First-principles data

Task: estimate the GAM result for Sc2Ag3 [I4/mmm].
Answer: bulk modulus 70 GPa

Q: What does DFT (PBEsol) give for Be<sub>2</sub>STe<sub>3</sub>Zn<sub>2</sub> [Cm]?
A: The bulk modulus is 60 GPa.

Q: What does DFT (PBEsol) give for MoNi<sub>3</sub>Zn<sub>2</sub> [P4/mmm]?
A: The bulk modulus is 196 GPa.

Task: estimate the DFT (PBEsol) result for AgAuSe2 [C2/m].
Answer: bulk modulus 46 GPa

Task: estimate the DFT (PBEsol) result for In<sub>4</sub>N<sub>5</sub>Y [I-4m2].
Answer: bulk modulus 130 GPa

Task: estimate the PET-OMat-S (machine-learned potential) result for MnPb<sub>2</sub> [I4/mcm] (remark: not the ground state).
Answer: bulk modulus 43 GPa

Q: What does HSE06 hybrid DFT give for MnRh<sub>2</sub>Sn [I4/mmm]?
A: The bulk modulus is 182 GPa.

Q: What does DFT-LDA give for Ge<sub>2</sub>O<sub>3</sub> [R-3]?
A: The bulk modulus is 56 GPa.